| Compound | System | Method | Remark | Result |
|---|---|---|---|---|
| amorphous In-Ga-Zn oxide (In:Ga:Zn = 1:3:6) | Zn atom (neighbours O at 1.85, 1.88 and 1.93 Å; nearest metal Zn at 2.81 Å; 2.71 Å from the defect) at interstitial H (charge +1; as a hydroxyl; nearest metals Ga at 2.4 Å, Zn at 2.6 Å, Zn at 2.7 Å, Zn at 2.8 Å and Ga at 3.2 Å) | r²SCAN | not checked against measurements; a learned potential made the glass; without the cell's charged background, about 0.2 eV higher per unit of positive charge; with the core hole its sign may differ | initial-state contribution to the Zn 1s binding energy shift from the average over Zn atoms in the defect-free film 0.50 eV; initial-state Zn 1s core-level shift (CLS) from the same atom's binding energy in the pristine structure 0.71 eV |
| amorphous oxide with a metal composition of In:Ga:Zn = 1:3:2 | Zn atom (bonded to 4 O; 3.67 Å from the defect) at an O vacancy (charge +2; the missing O was bonded to 2 In and 2 Zn; nearest metals In at 2.0 Å, In at 2.2 Å, Zn at 2.7 Å, Zn at 3.2 Å and Zn at 3.7 Å) | r²SCAN | not checked against measurements; a learned potential made the glass; without the cell's charged background, about 0.2 eV higher per unit of positive charge; with the core hole its sign may differ | initial-state contribution to the Zn 1s binding energy shift from the average over Zn atoms in the defect-free film 0.65 eV; initial-state Zn 1s core-level shift (CLS) from the same atom's binding energy in the pristine structure 0.35 eV |
| amorphous InGaZnO4 (cooled at 270 K/ps) | Zn atom (bonded to 6 O; 3.65 Å from the defect) at interstitial H (charge -1; as H on metal; nearest metals Zn at 1.7 Å, In at 1.9 Å, Zn at 2.6 Å, Ga at 2.8 Å and Ga at 3.0 Å) | r²SCAN | not checked against measurements; a learned potential made the glass; usually not the lowest form at this charge; without the cell's charged background, about 0.2 eV higher per unit of positive charge; with the core hole its sign may differ | initial-state contribution to the Zn 1s binding energy shift from the average over Zn atoms in the defect-free film -0.25 eV; initial-state Zn 1s core-level shift (CLS) from the same atom's binding energy in the pristine structure -0.07 eV |
| amorphous In-Ga-Zn oxide (In:Ga:Zn = 1:1:2) | Zn atom (bonded to 4 O; to 5 O without the defect; 2.58 Å from the defect) at an O vacancy holding two H (charge +2; as one H on metal and a hydroxyl; the missing O was bonded to 1 In and 3 Zn; nearest metals Zn at 2.0 Å, Zn at 2.0 Å, In at 2.1 Å, Zn at 2.4 Å and Zn at 3.6 Å) | r²SCAN | not checked against measurements; a learned potential made the glass; without the cell's charged background, about 0.2 eV higher per unit of positive charge; with the core hole its sign may differ | initial-state contribution to the Zn 1s binding energy shift from the average over Zn atoms in the defect-free film 0.11 eV; initial-state Zn 1s core-level shift (CLS) from the same atom's binding energy in the pristine structure 0.34 eV |
| amorphous oxide of In and Zn in the atomic ratio 1:2 | Zn atom (neighbours O at 1.95, 1.99, 2.06 and 2.09 Å; nearest metal Zn at 2.89 Å), defect-free, melt-quenched sample 1 | r²SCAN | not checked against measurements; a learned potential made the glass | initial-state contribution to the Zn 1s binding energy shift from the average over Zn atoms in the defect-free film 0.40 eV |
| amorphous oxide with a metal composition of In:Ga:Zn = 5:1:6 | Zn atom (bonded to 4 O; 4.00 Å from the defect) at an O vacancy holding two H (charge 0; as two H on metals; the missing O was bonded to 2 In and 1 Ga; nearest metals Ga at 1.8 Å, In at 2.1 Å, Zn at 3.0 Å, In at 3.2 Å and Zn at 3.4 Å) | r²SCAN | not checked against measurements; a learned potential made the glass; includes a lasting rearrangement of the glass; with the core hole its sign may differ | initial-state contribution to the Zn 1s binding energy shift from the average over Zn atoms in the defect-free film -0.07 eV; initial-state Zn 1s core-level shift (CLS) from the same atom's binding energy in the pristine structure -0.19 eV |
| amorphous In-Ga-Zn oxide (In:Ga:Zn = 2:1:3) | Zn atom (bonded to 4 O; 3.58 Å from the defect) at interstitial H (charge +1; as a hydroxyl; nearest metals Ga at 2.4 Å, In at 2.6 Å, In at 2.7 Å, In at 2.8 Å and In at 3.1 Å) | r²SCAN | not checked against measurements; a learned potential made the glass; without the cell's charged background, about 0.2 eV higher per unit of positive charge; with the core hole its sign may differ | initial-state contribution to the Zn 1s binding energy shift from the average over Zn atoms in the defect-free film 0.44 eV; initial-state Zn 1s core-level shift (CLS) from the same atom's binding energy in the pristine structure 0.21 eV |
| amorphous oxide of In and Zn in the atomic ratio 5:1 | Zn atom (bonded to 4 O; 3.40 Å from the defect) at an O vacancy (charge +2; the missing O was bonded to 4 In and 1 Zn; nearest metals Zn at 2.2 Å, In at 2.5 Å, In at 2.6 Å, In at 2.7 Å and In at 2.8 Å) | r²SCAN | not checked against measurements; a learned potential made the glass; without the cell's charged background, about 0.2 eV higher per unit of positive charge; with the core hole its sign may differ | initial-state contribution to the Zn 1s binding energy shift from the average over Zn atoms in the defect-free film 0.32 eV; initial-state Zn 1s core-level shift (CLS) from the same atom's binding energy in the pristine structure 0.14 eV |